DFT results

## a-SiO2 surface at a coverage of 4.1 Si-CH3 nm⁻², etch step (*O)3Si(CH3) + HF(g) + H2O(g) → (*O)2SiF(CH3) + *OH + H2O(g) (HF breaking the Si-O back bond, with H2O as the proton's relay), initial coordination shell of the reacting Si: 3 O at 1.61, 1.64 and 1.66 Å plus 1 C at 1.84 Å, scissile bond 1.66 Å, supercell area 1.45 nm²
r2SCAN+rVV10 results
remark: not checked against measurements; a better way to the gas may need less; may include the release of crowding strain; one patch of a glass that a learned potential made; one site of one small amorphous model
energy required to desorb the volatile reaction product: 0.69 eV